Computed values

LuZnGaO4 (P2/m) by r²SCAN → density 7.44 g/cm³, energy above competing phases 34 meV/atom, cohesive energy 5.44 eV/atom
Ca30FeVO32 (P4/mmm) by r2SCAN+U → density 3.49 g/cm³, energy above competing phases 27 meV/atom
Rb6Mn3Cl14 (P3) by r2SCAN+U → density 2.52 g/cm³, energy above competing phases 39 meV/atom
terbium pyrogermanate (Fd-3m) by r²SCAN → density 7.77 g/cm³, energy above competing phases -40 meV/atom